Calculated properties

amorphous In-Ga-Zn oxide (In:Ga:Zn = 1:3:6), O atom (of a hydroxyl; neighbours Zn at 1.96 Å (which has 4 O), Zn at 2.00 Å (4 O), Zn at 2.21 Å (4 O); H at 0.979 Å; 0.98 Å from the defect) at interstitial H (charge +1; as a hydroxyl; nearest metals Zn at 2.4 Å, Zn at 2.4 Å, Zn at 2.6 Å, Ga at 2.8 Å and Zn at 2.8 Å); r2SCAN meta-GGA (remark: such values missed their lab check; a learned potential made the glass; includes a lasting rearrangement of the glass); ¹⁷O quadrupole coupling constant (C_Q): -5.21 MHz; quadrupole asymmetry parameter η: 0.49
a-Ga-Zn-O (cation ratio Ga:Zn = 2:1), O atom (bonded to 2 Ga and 1 Zn; 3.82 Å from the defect) at an O vacancy with two H 3.4 and 5.8 Å away (charge +2; as one H on metal and a hydroxyl; the missing O was bonded to 2 Ga and 1 Zn; the metals nearest to the vacant site are Ga at 1.7 Å, Ga at 2.0 Å, Zn at 2.2 Å, Ga at 3.3 Å and Zn at 3.4 Å); LAK on r2SCAN geometries (remark: such values missed their lab check; a learned potential made the glass; includes a lasting rearrangement of the glass); ¹⁷O quadrupole coupling constant (C_Q): 5.13 MHz
a-Ga-Zn-O (cation ratio Ga:Zn = 1:2), O atom (bonded to 1 Ga and 2 Zn; 3.43 Å from the defect) at interstitial H (charge -1; as a hydroxyl; nearest metals Ga at 2.4 Å, Zn at 2.4 Å, Zn at 2.5 Å, Zn at 2.6 Å and Zn at 2.7 Å); HSE06 on r2SCAN geometries (remark: such values missed their lab check; a learned potential made the glass; metals trap two of the electrons, and in HSE06 such forms are almost never as stable as charge +1; the sign means little, as η is near 1); ¹⁷O quadrupole coupling constant (C_Q): -4.68 MHz
amorphous multicomponent oxide with In, Ga and Zn cations in a mole ratio of 1:3:2, O atom (bonded to 2 Ga and 1 Zn; 3.33 Å from the defect) at an O vacancy holding one H (charge -1; as H on metal; the missing O was bonded to 2 Ga and 1 Zn; nearest metals Ga at 1.5 Å, Ga at 1.7 Å, Zn at 2.3 Å, Ga at 3.2 Å and Ga at 3.3 Å); LAK on r2SCAN geometries (remark: such values missed their lab check; a learned potential made the glass; metals trap two of the electrons, and in HSE06 such forms are almost never as stable as charge +1); ¹⁷O quadrupole coupling constant (C_Q): 4.09 MHz
a-In-Ga-O (cation ratio In:Ga = 1:2), O atom (bonded to 1 In and 2 Ga; 3.49 Å from the defect) at interstitial H (charge -1; as H on metal; nearest metals In at 1.8 Å, In at 2.0 Å, Ga at 2.7 Å, Ga at 2.9 Å and Ga at 3.0 Å); LAK on r2SCAN geometries (remark: such values missed their lab check; a learned potential made the glass; usually not the lowest form at this charge); ¹⁷O quadrupole coupling constant (C_Q): -4.31 MHz
amorphous multicomponent oxide with In, Ga and Zn cations in a mole ratio of 3:2:1, O atom (bonded to 2 In and 1 Ga at 1.88 to 2.20 Å), pristine structure from quench run 5; r2SCAN with semicore states (remark: such values missed their lab check; a learned potential made the glass); ¹⁷O quadrupole coupling constant (C_Q): 4.66 MHz
amorphous multicomponent oxide with In, Ga and Zn cations in a mole ratio of 1:1:4, O atom (bonded to 1 Ga and 3 Zn; 2.78 Å from the defect) at interstitial H (charge -1; as a hydroxyl; nearest metals Zn at 2.5 Å, Zn at 2.7 Å, Zn at 2.8 Å, Zn at 2.8 Å and Ga at 3.0 Å); HSE06 on r2SCAN geometries (remark: such values missed their lab check; a learned potential made the glass; metals trap two of the electrons, and in HSE06 such forms are almost never as stable as charge +1); ¹⁷O quadrupole coupling constant (C_Q): 3.55 MHz
amorphous Ga2O3, O atom (bonded to 3 Ga at 1.89 to 1.97 Å), defect-free, quenched sample 7; r2SCAN with semicore states (remark: such values missed their lab check; a learned potential made the glass); ¹⁷O quadrupole coupling constant (C_Q): -5.94 MHz
a-In-Ga-O (cation ratio In:Ga = 1:5), O atom (bonded to 3 Ga; 3.12 Å from the defect) at an O vacancy holding one H (charge +1; as H on metal; the missing O was bonded to 3 Ga; nearest metals Ga at 1.5 Å, Ga at 1.9 Å, Ga at 3.4 Å, Ga at 3.6 Å and Ga at 3.6 Å); HSE06 on r2SCAN geometries (remark: such values missed their lab check; a learned potential made the glass; includes a lasting rearrangement of the glass); ¹⁷O quadrupole coupling constant (C_Q): 7.33 MHz
amorphous Ga-Zn oxide (Ga:Zn = 1:1), O atom (bonded to 3 Ga; to 2 Ga without the defect; 2.78 Å from the defect) at an O vacancy holding one H (charge -1; as H on metal; the missing O was bonded to 2 Ga and 1 Zn; nearest metals Zn at 1.7 Å, Ga at 1.7 Å, Ga at 2.1 Å, Zn at 3.4 Å and Ga at 3.5 Å); LAK on r2SCAN geometries (remark: such values missed their lab check; a learned potential made the glass; metals trap two of the electrons); ¹⁷O quadrupole coupling constant (C_Q): 5.41 MHz
amorphous In-Ga oxide (In:Ga = 1:1), O atom (bonded to 1 In and 2 Ga; 2.63 Å from the defect) at interstitial H (charge -1; as H on metal; nearest metals Ga at 1.5 Å, In at 2.3 Å, Ga at 3.2 Å, In at 3.3 Å and Ga at 3.3 Å); HSE06 on r2SCAN geometries (remark: such values missed their lab check; a learned potential made the glass; usually not the lowest form at this charge); ¹⁷O quadrupole coupling constant (C_Q): 4.35 MHz
a-In-Ga-O (cation ratio In:Ga = 2:1), O atom (bonded to 3 In and 1 Ga; 2.95 Å from the defect) at an O vacancy holding one H (charge +1; as H on metal; the missing O was bonded to 4 In; nearest metals In at 2.2 Å, In at 2.2 Å, In at 2.4 Å, In at 2.6 Å and In at 3.6 Å); LAK on r2SCAN geometries (remark: such values missed their lab check; a learned potential made the glass); ¹⁷O quadrupole coupling constant (C_Q): -1.24 MHz
amorphous multicomponent oxide with In, Ga and Zn cations in a mole ratio of 2:3:1, O atom (bonded to 1 In, 1 Ga and 1 Zn; 2.01 Å from the defect) at an O vacancy (charge +2; the missing O was bonded to 3 In; nearest metals In at 2.2 Å, In at 2.4 Å, In at 2.7 Å, Ga at 2.8 Å and Zn at 3.3 Å); r2SCAN meta-GGA (remark: such values missed their lab check; a learned potential made the glass; the sign means little, as η is near 1); ¹⁷O quadrupole coupling constant (C_Q): 3.51 MHz; quadrupole asymmetry parameter η: 0.90
amorphous multicomponent oxide with In, Ga and Zn cations in a mole ratio of 3:1:1, O atom (bonded to 2 In and 1 Ga; 2.96 Å from the defect) at an O vacancy (charge 0; the missing O was bonded to 3 In and 1 Zn; nearest metals In at 2.0 Å, In at 2.1 Å, Zn at 2.5 Å, In at 2.7 Å and Zn at 2.9 Å); HSE06 on r2SCAN geometries (remark: such values missed their lab check; a learned potential made the glass; it may ionize in a larger cell; the sign means little, as η is near 1); ¹⁷O quadrupole coupling constant (C_Q): 3.92 MHz
a-In-Zn-O (cation ratio In:Zn = 1:1), O atom (bonded to 3 In and 1 Zn; 2.47 Å from the defect) at an O vacancy holding one H (charge -1; as H on metal; the missing O was bonded to 1 In and 2 Zn; nearest metals Zn at 1.7 Å, In at 1.9 Å, Zn at 2.0 Å, Zn at 3.1 Å and Zn at 3.4 Å); LAK on r2SCAN geometries (remark: such values missed their lab check; a learned potential made the glass; it may ionize in a larger cell; metals trap two of the electrons, and in HSE06 such forms are almost never as stable as charge +1); ¹⁷O quadrupole coupling constant (C_Q): -3.77 MHz
amorphous multicomponent oxide with In, Ga and Zn cations in a mole ratio of 1:2:1, O atom (bonded to 1 In, 1 Ga and 1 Zn; 3.40 Å from the defect) at an O vacancy (charge 0; the missing O was bonded to 1 In and 2 Ga; nearest metals Ga at 1.4 Å, Ga at 1.5 Å, In at 3.3 Å, In at 3.4 Å and Ga at 3.5 Å); HSE06 on r2SCAN geometries (remark: such values missed their lab check; a learned potential made the glass; includes a lasting rearrangement of the glass); ¹⁷O quadrupole coupling constant (C_Q): 3.77 MHz